With PBEsol, we obtain for Cs$_2$O$_7$U$_2$ (space group #12) (+1.5% equibiaxial strain in (001)) an energy relative to the unstrained cell of 5.121 meV/atom and a mean in-plane stress, positive in tension of 2.730 GPa.

With PET-MAD-S 1.6 (machine-learned potential), we obtain for AgCuIn2S4 (space group I-42m) (+1.12% shear strain between [001] and [110]) an energy relative to the unstrained cell of 0.212 meV/atom and a shear stress of 0.275 GPa.

With PET-OMat-S (machine-learned potential), we obtain for C$_2$OsU$_2$ (space group #139) (+2.4% equibiaxial strain in (001)) an energy relative to the unstrained cell of 18.14 meV/atom and a mean in-plane stress, positive in tension of 7.873 GPa.

With MACE-MPA-0 (machine-learned potential), we obtain for Nb$_6$Ta (space group #139) (+0.8% equibiaxial strain in (001)) an energy relative to the unstrained cell of 1.596 meV/atom and a mean in-plane stress, positive in tension of 1.707 GPa.